r2SCAN gives tetragonal FeV₄S₄ (I4/m, tetragonal) (remark: doubtful: it includes the strain energy of another functional's geometry) an energy relative to the composition-weighted average of V₅S₄ and Fe₅S₄ in their I4/m forms of -60.16 meV/atom.
r2SCAN gives VFe4S4 (I4/m) (remark: doubtful: it includes the strain energy of another functional's geometry) an energy relative to the composition-weighted average of V₅S₄ and Fe₅S₄ in their I4/m forms of -1.800 meV/atom.